Computed values

Compound; Space group; System; Theory; Average isomer shift relative to InSb [mm/s]
tetragonal Ba₈Zr₃Sb₄O₂₄; I4/mmm; Sb-121 Mossbauer data; r2SCAN meta-GGA; 7.68
triclinic CaAu₈Sb₃; P1; Sb-121 Mossbauer data; r2SCAN meta-GGA; -4.10
orthorhombic Sr₃Pt₂Sb₃; Cmcm; Sb-121 Mossbauer data; r2SCAN+rVV10; 0.77
orthorhombic Y₆Co₂Sb; Immm; Sb-121 Mossbauer data; r2SCAN meta-GGA; 1.39
orthorhombic Ba₅Sb₄; Cmce; Sb-121 Mossbauer data; r2SCAN+rVV10; 0.87
trigonal ZrTi₃Sb₂P₂; P3m1; Sb-121 Mossbauer data; r2SCAN meta-GGA; 0.99
tetragonal Li₃Ba₂HgSb₄; P4̄m2; Sb-121 Mossbauer data; r2SCAN+rVV10; 0.02
trigonal CdSb₄Se₇; P3̄m1; Sb-121 Mossbauer data; r2SCAN+rVV10; -7.33